With r²SCAN, we obtain for an extra Sn atom in amorphous SiOCN with 11% H (charge +1, Fermi level at mid-gap, mean over cells' lowest sites) (remark: not checked against measurements; the glass is a bond-switching model) an E_sol (ref. bulk Sn) of 2.30 eV and an E_sol (ref. free Sn atom) of -0.83 eV. Calculations on interstitial helium in titanium carbide (TiC) (space group #225) (alternative low-energy site, He kicks out a host C atom and occupies its site, coordinated by 6 Ti and 4 C, 0.43 Å from the nearest ideal C position, with host C displaced off-lattice) with r²SCAN yield a partial charge on helium from Bader analysis of -0.12 e and a Bader atomic volume of helium of 5.4 Å^3. Calculations on an additional O atom in a-Ru80P20 (mean of the supercells, without zero-point correction) with PBEsol on rescaled r²SCAN geometries (remark: not checked against measurements; a most stable site has a host atom moved to another place, and a lower one may have been missed; a learned potential made the glass) yield an incorporation energy per atom at the most stable site (triplet O2 gas reference) of -0.72 eV. Calculations on the complex formed by gallium substituting for aluminum and magnesium substituting for aluminum in alpha-alumina (space group #167) (charge +2, spin 3/2, about C1 symmetry, nucleus: O with 3 Al at 1.90 to 1.99 Å, 2.69 Å from the atom with the most spin, the lower in isotropic coupling's size of 2 such) with r²SCAN on HSE06 geometries yield a ¹⁷O quadrupolar coupling constant CQ of -10.9 MHz and a net unpaired spin inside the atomic Voronoi polyhedron of 0.725 electrons. With HSE06 on r²SCAN geometries, we obtain for an O atom (bonded to 3 Ga; 4.00 Å from the defect) (the higher in coupling of 2 such) at interstitial H (charge -1; as a hydroxyl; nearest metals Ga at 2.4 Å, Ga at 2.6 Å, Ga at 3.0 Å, Ga at 3.4 Å and Ga at 3.4 Å) in glassy Ga2O3 (remark: such values missed their lab check; a learned potential made the glass; metals trap two of the electrons; includes a lasting rearrangement of the glass) a ¹⁷O QCC (C_Q) of 6.36 MHz. Calculations on α-Ga2O3 (R-3c) doped with Al on 6.25% of the Ga sites (2.6×10²¹ cm⁻³) (neutral dopants in a periodic supercell, undoped r2SCAN lattice parameters, without SOC) with HSE06 on r²SCAN geometries (remark: not checked against measurements) yield a conduction band velocity normalized to the undoped band's at the level one electron per dopant would reach (corrected for the dopant array's band folding) of 0.99, an unfolded CB spectral weight at EF assuming 1 e⁻ per dopant of 98 %, an Al-projected weight of the conduction band at the EF expected for one electron per dopant of 0.8 % and a host CB weight on the substitution site before doping (at EF for one electron per dopant) of 3.2 %. Calculations on Zn diffusion along the Σ9 (114)[1-10] symmetric tilt grain boundary in bcc Mo with PBEsol (remark: the same calculation in r2SCAN missed its lab check) yield a diffusion barrier of the Zn_MoV_Mo pair along [1-10] of 1.11 eV, a diffusion barrier of the Zn_MoV_Mo pair along [22-1] of 1.58 eV, a diffusion barrier of the Zn interstitial or interstitialcy along [1-10] of 0.99 eV and a diffusion barrier of the Zn interstitial or interstitialcy along [22-1] of 1.89 eV. Calculations on a free-standing wire, 0.92 nm across and running along [10-10], of Al3Ir (space group #194) (32-atom Al24Ir8 repeat unit, axial transport at 300 K) with r²SCAN (remark: not checked against measurements; partly reconstructed from the ideal cut) yield a G_ball (ΔEF = -0.2 eV) of 2.08 G₀, a G_ball (ΔEF = -0.1 eV) of 2.62 G₀, a G_ball (ΔEF = +0.1 eV) of 2.86 G₀ and a G_ball (ΔEF = +0.2 eV) of 3.82 G₀. Calculations on a surface Hf atom (bonded to 6 O, and to O of the adsorbate; 1.6 Å below the adsorbate-free surface's top heavy atom) beside the adsorbed product of the step O-H* + Ir(acac)3 → O-Ir(acac)2* + Hacac on OH-terminated m-HfO2(-111) (terminal OH: 2.3 nm⁻², bridging OH: 2.3 nm⁻²) (adsorbed at a surface density of 0.76 × 10¹⁴ per cm²) with HSE06 ΔSCF on r²SCAN+rVV10 geometries (remark: its lab check passed, but had no case like this; its calibration, in a metal, may not carry over; the product may have lower forms; less sure for a transition metal in a compound) yield a Hf 4f7/2 binding energy (referenced to the vacuum level of the adsorbate-free surface, calibrated to one measured line) of 21.49 eV. With transition-state theory on r²SCAN+rVV10, we obtain for the reaction Si-C + H2 → Si-H + H-C of one molecule with one Si-C bond in hydrogenated amorphous silicon carbonitride (SiCN:H) with 21% H (modelled as Si46N32C26H28) (at one 1.91 Å bond picked as typical, with the attacked Si bonded to 2 N and 2 C, and the leaving C to 1 H and 3 Si at angles of 97°, 112° and 127° to the bond) (remark: not checked against measurements; the glass is a bond-switching model; other bonds change too; this glass's gap and easiest reactions may be those of defects; may be several orders of magnitude too high; no tunnelling or back reaction) a common logarithm of the rate constant in s⁻¹ at T = 25 °C, given a molecule neighboring the bond of -36.3 and a log₁₀ k_eff (effective rate per bond in s⁻¹, equilibrium with 1 bar gas, 25 °C) of -40.1. With G0W0@ωB97X-D3(BJ)//ωB97X-D3(BJ), we obtain for gaseous InMe(NH2) (name: amido(methyl)indium) (remark: not checked against measurements) an electron binding energy of occupied level 7, numbered downward from the highest with degenerate levels taken together of 14.0 eV, an electron binding energy of occupied level 8, numbered downward from the highest with degenerate levels taken together of 15.6 eV, an electron binding energy of occupied level 9, numbered downward from the highest with degenerate levels taken together of 21.7 eV, an electron binding energy of occupied level 10, numbered downward from the highest with degenerate levels taken together of 23.6 eV, an electron binding energy of occupied level 11, numbered downward from the highest with degenerate levels taken together of 24.0 eV and an electron binding energy of occupied level 12, numbered downward from the highest with degenerate levels taken together of 24.2 eV. Calculations on H diffusion along the coincidence interface of Cu(111) with two sheets of graphene (matched at 12:13 surface cells, rotated by 16.1°, graphene strained by -1.5% and -1.5%) with RPBE+D4 (remark: the same calculation in r2SCAN missed its lab check; an idealized interface) yield an Em(H_i) along [-101] of 0.18 eV and an Em(H_i) along [1-21] of 0.18 eV. Calculations on the etch step PF3(g) → F (on 1 Ga) + PF2 (on 1 As) (PF3 breaking its P-F bond) on clean GaAs(110) (cell area 1.35 nm²) with transition-state theory on r²SCAN+rVV10 (remark: not checked against measurements) yield a log10 of the reaction rate per free site in s⁻¹ from the gas phase at 1 Torr and 25 °C of -2.2, a log10 of the reaction rate per free site in s⁻¹ from the gas phase at 1 Torr and 250 °C of -0.6, a log10 of the reaction rate per free site in s⁻¹ from the gas phase at 1 Torr and 600 °C of 0.4, a base-10 logarithm of the first-order rate constant in s⁻¹ for reaction of the adsorbed reactant at 25 °C of 0.8, a base-10 logarithm of the first-order rate constant in s⁻¹ for reaction of the adsorbed reactant at 250 °C of 5.7 and a base-10 logarithm of the first-order rate constant in s⁻¹ for reaction of the adsorbed reactant at 600 °C of 8.4. Calculations on B on C's site next to vanadium (V, which isn't a vacancy) on Si's site in 4H-SiC (space group P63mc) (4H polytype, charge -1, spin 1/2, on the quasi-cubic site of C and the quasi-cubic site of Si, about Cs symmetry) with r²SCAN on HSE06 geometries (remark: a mean over unlike nuclei or directions; sensitive to the k-mesh) yield a total net spin on boron atoms of -0.03 electrons, a total net spin on carbon atoms of -0.01 electrons, a total net spin on silicon atoms of 0.09 electrons and a total net spin on vanadium atoms of 0.95 electrons. Calculations on an In atom (bonded to 6 O at 2.13 to 2.35 Å) (the lower in coupling of 2 such) in amorphous InZnO_x (In/Zn = 2/1) (defect-free, melt-quenched sample 3) with r²SCAN with semicore states (remark: such values missed their lab check, which had only other elements; a learned potential made the glass) yield a ¹¹⁵In quadrupolar coupling constant C_Q of -192 MHz. With r²SCAN ΔSCF on r²SCAN+rVV10 geometries, we obtain for an O atom (in C12H9Co2O6; bonded to C; one of 3 alike) of reacted dicobalt hexacarbonyl tert-butylacetylene (split into C12H9Co2O6 (on N and Si) and H (on N)) on bare β-Si3N4(0001) (coverage 0.67 per nm²) (remark: not checked against measurements; the surface is metastable, as it has a lower form; other products may be lower) an initial-state part of the O 1s shift (relative to O bonded to C in gaseous CCTBA) of 0.02 eV. Calculations on sphalerite-structure GaN:(Be,Ti) with 12.5 at.% Be and 12.5 at.% Ti relative to all cations (unstressed, disorder represented by a single Ga36Be6Ti6N48 quasirandom cell) with PBEsol (remark: not checked against measurements) yield an a-axis lattice constant of 4.446 Å. Calculations on an ordered monolayer of C6H6O (R-OH → RO* + ½ H2, R = phenyl) on clean TiN(100) (packing density 3.2 molecules/nm², 2 per supercell) with rev-vdW-DF2 (remark: a ring has leant over, and binds through its carbons) yield a mean number of surface anchoring bonds of 2.5 per molecule, a mean O_ads–Ti_surf bond length of 1.96 Å and a mean C_ads–Ti_surf bond length of 2.81 Å. With LAK ΔSCF on r²SCAN geometries, we obtain for an O atom (neighbours In at 2.18 Å (which has 5 O), In at 2.26 Å (6 O), In at 2.28 Å (6 O), In at 2.32 Å (5 O); 2.53 Å from the defect) at an O vacancy (charge +2; the missing O was bonded to 4 In; nearest metals In at 2.3 Å, In at 2.4 Å, In at 2.6 Å, In at 2.7 Å and Ga at 3.3 Å) in amorphous In-Ga-Zn-O (In:Ga:Zn = 3:2:1) (remark: not checked against measurements; a learned potential made the glass; the structure isn't a minimum in HSE06; without the cell's charged background, about 0.2 eV higher per unit of positive charge) an oxygen 1s core-level binding energy minus its mean value in the film without defects of -0.24 eV. With r²SCAN ΔSCF on r²SCAN+rVV10 geometries, we obtain for a surface Y atom (bonded to 6 O, and to S of the adsorbate; 1.5 Å below the adsorbate-free surface's top heavy atom) beside reacted EtSH (split into C2H5S (on Y) and H (on O)) on hydroxylated bixbyite Y2O3(111) surface with 3.1 bridging OH groups per nm² (adsorbed at a surface density of 0.52 × 10¹⁴ per cm²) (remark: its lab check passed, but had no case like this; its calibration, in a metal, may not carry over; other products may be lower; less sure for a transition metal in a compound) an Y 3d5/2 binding energy (referenced to the vacuum level of the adsorbate-free surface, calibrated to one measured line) of 160.55 eV. With r²SCAN on r²SCAN+rVV10 geometries, we obtain for an unsupported 6-cation-layer (010) slab cleaved from ferroelectric o-ZrO2 (Pca21) (polar axis ∥ c, 2 O removed and 2 NH put in instead at each surface of a 27 Å² cell) (remark: not checked against measurements; the bare film is only metastable) a ΔE per O → NH substitution vs. the bare slab (NH3 in, H2O out, negative if favorable) of 0.950 eV. With HSE06, we obtain for the complex formed by tellurium on a lattice site and tellurium on a lattice site in diamond cubic silicon (space group #227) (total magnetic moment 1 μB for q = +1 and 0 μB for q = 0) (remark: depends on the cell's size) a generalized coordinate change ΔQ, charge states +1/0 of 0.84 amu^½ Å and a maximum atomic displacement between charge states +1 and 0 of 0.05 Å. Calculations on Ag on Ge's site in rutile GeO2 (space group P42/mnm) (charge -1, spin 1, about D2h symmetry, nucleus: O with 3 Ge at 1.87 to 1.90 Å, 4.46 Å from the atom with the most spin, mean of 8 alike) with HSE06 yield a ¹⁷O HFC principal value Aii (lowest in magnitude) of -0.29 MHz, an intermediate-magnitude principal value of the ¹⁷O hyperfine tensor of -0.35 MHz, a ¹⁷O A-tensor eigenvalue of largest magnitude of -2.54 MHz and a core spin-polarisation contribution to A_iso(¹⁷O) of 0.49 MHz. With harmonic transition-state theory on RPBE//rev-vdW-DF2, we obtain for the reaction Pt(CH3)2(cod)* + H* → Pt(CH3)(cod)* + CH4* on Pt(111) (cod: 1,5-cyclooctadiene) a log10 of the forward rate constant in s⁻¹ at 200 °C, per site at unit coverages of 5.0, a log10 of the forward rate constant in s⁻¹ at 300 °C, per site at unit coverages of 6.4, a log10 of the forward rate constant in s⁻¹ at 400 °C, per site at unit coverages of 7.5 and a log10 of the site-normalized backward rate constant in s⁻¹ at unit coverages, 300 °C of -4.5. With LAK on r²SCAN geometries, we obtain for an O atom (bonded to 2 In and 2 Ga at 1.91 to 2.52 Å) in amorphous InGaO_x (In/Ga = 2/1) (defect-free, melt-quenched sample 4) (remark: such values missed their lab check; a learned potential made the glass) a ¹⁷O QCC (C_Q) of 3.93 MHz. Calculations on interstitial silicon in rhombohedral lanthanum aluminate (space group #167) (lowest-energy structure on the migration pathway) with HSE06 (remark: rough, as the host's stress is far from linear; depends on the cell's size; a rival form or path lies close; not checked against measurements) yield a lowest principal value of the elastic dipole tensor for q = +4, EF = E_VBM (positive = expansive) of 17.3 eV, a P2 (principal elastic dipole components ordered P1 ≤ P2 ≤ P3, positive = expansive), q = +4, EF = E_VBM of 29.2 eV and a maximum eigenvalue of the elastic dipole tensor Pij for q = +4 and EF = E_VBM (positive = expansive) of 57.5 eV. Calculations on a Ga atom (bonded to 4 O; 3.34 Å from the defect) at an O vacancy holding one H (charge -1; as H on metal; the missing O was bonded to 2 Ga and 2 Zn; nearest metals Ga at 1.8 Å, Zn at 2.1 Å, Zn at 2.1 Å, Ga at 2.4 Å and Ga at 3.3 Å) in amorphous GaZnO_x (Ga/Zn = 2/1) with r²SCAN (remark: such values missed their lab check; a learned potential made the glass; metals trap two of the electrons; includes a lasting rearrangement of the glass) yield a C_Q(⁷¹Ga) of 22.0 MHz and an electric-field-gradient (EFG) asymmetry η of 0.34. With HSE06 on r²SCAN geometries, we obtain for a Ga atom (bonded to 4 O; 3.49 Å from the defect) at an O vacancy (charge +2; the missing O was bonded to 2 Ga and 1 Zn; nearest metals Ga at 2.0 Å, Ga at 2.1 Å, Zn at 2.5 Å, Ga at 3.3 Å and Ga at 3.4 Å) in amorphous Ga-Zn oxide (Ga:Zn = 1:1) (remark: such values missed their lab check; a learned potential made the glass) a C_Q(⁷¹Ga) of 11.8 MHz. With r²SCAN-D4 on a saddle from the learned potential OrbMol-v2, we obtain for the gas-phase ligand-exchange reaction Zr(C2H5)Cl3 + Zn(C2H5)2 → Zr(C2H5)2Cl2 + Zn(C2H5)Cl (remark: not checked against measurements; DFT didn't confirm this saddle) an electronic energy change from the separated reactants to the transition structure on the singlet potential energy surface of -17.5 kJ mol⁻¹. Calculations on platinum diffusion via vacancies in rhodium aluminide (RhAl) (space group #221) (Rh sublattice, paired with V_Rh, rich limits at the elemental references or the onset of spontaneous vacancy formation, other compounds not considered) with r²SCAN (remark: this method missed its lab check; an upper bound; diffusion in real samples may be far faster) yield an activation energy for diffusion including vacancy formation in the rhodium-rich limit of 5.18 eV and an activation energy for diffusion including vacancy formation in the aluminum-rich limit of 3.40 eV. With r²SCAN, we obtain for Ta at the Σ5 (210)[001] symmetric tilt grain boundary in bcc W (one solute atom per 0.90 nm²) (remark: only its sign was checked against measurements) a Rice-Wang ΔW_sep per solute, most favorable free-surface site on either side of the fracture (< 0 embrittling) of 0.01 eV and a segregation-induced change in ideal work of fracture per unit area, solute at its most stable site on either fracture surface of 0.00 J/m2. Calculations on the aqueous reaction Si(OH)3-OH + H3PO4 (Si-O bond cleavage) (2 additional explicit H₂O, etchant at 1 mol L⁻¹, associative reaction path) with ωB97M-V/SMD//B3LYP-D4 (remark: this method missed its lab check) yield an electronic part (gas phase) of the Gibbs activation barrier at 25 °C of -84.0 kJ mol⁻¹, a continuum solvation contribution to ΔG‡ at 25 °C of 77.9 kJ mol⁻¹, a zero-point component ΔE_ZPE of the Gibbs activation energy at 25 °C of 5.5 kJ mol⁻¹, a ΔH‡_thermal (25 °C, excl. ZPE) of -4.6 kJ mol⁻¹ and an activation entropy term −TΔS‡ at 25 °C of 60.5 kJ mol⁻¹.